With r²SCAN+D4, we obtain for In2O3 (space group C2/m, No. 12) (ε = +3% along [100], all other strain components zero) a strain energy of 6.748 meV/atom and a uniaxial tensile stress (negative in compression) of 5.474 GPa. With revPBE0, we obtain for ordered HgS0.25Te0.75 (space group P3m1, No. 156) a calculated bandgap of 0.49 eV. Calculations on SrAcAlO4 (space group I4mm, No. 107) with PBEsol yield a total (electronic + ionic) dielectric constant of 19.1. Calculations on Ta3W2 (space group I4/mmm, No. 139) (same cell size and shape as Ta3Nb2) with mBEEF yield a N(E) within ~0.2 eV of E_F of 0.886 states/eV per atom. Calculations on ThCr2Si2-type LaNi2As2 (+0.75% biaxial strain parallel to (001)) with r2SCAN yield a cell volume per atom of 17.3 Å³/atom. With LDA, we obtain for ordered Hg0.25Mg0.75Te (space group Amm2, No. 38) (-2% [001] uniaxial strain) a cell volume per atom of 33.2 Å³/atom. Calculations on InHfSb (space group P4/nmm, No. 129) with LDA yield a N(E) within ~0.2 eV of E_F of 0.360 states/eV per atom. With r2SCAN, we obtain for PtAu3 (space group Pmmm, No. 47) an e-ph coupling constant of 0.135 and a mean free path of electrons at room temperature of 36.30 nm. Calculations on In3GaAs2P2 (space group Pmm2, No. 25) with HSE06 yield a density of 5.075 g/cc, an average nearest-neighbor distance ⟨d_NN⟩ of 2.499 Å, a unit-cell parameter a of 4.168 Å, a unit-cell edge length b of 8.324 Å, a cell length c of 5.903 Å and a mean P–neighbor distance (4 nearest neighbors) of 2.525 Å. Calculations on Ti3TaIn2 (space group P4/mmm) with MACE-MPA-0 (machine-learned potential) yield a compression modulus of 108 GPa. With r²SCAN+SOC, we obtain for SrMgPd2 (space group R-3m, No. 166) a N(E) within ~0.2 eV of E_F of 0.404 states/eV per atom and an average v_F of 5.953 10⁵ m/s. With r2SCAN, we obtain for Y3Sc2GaN6 (space group P4/mmm, No. 123) a calculated lowest direct bandgap of 0.598 eV.